| Compound | Space group | Case | Functional | Greatest distance moved by any host atom [Å] |
|---|---|---|---|---|
| Zr5S2 | No. 2 | neutral H_i, 28-atom cell | DFT-r2SCAN | 0.035 |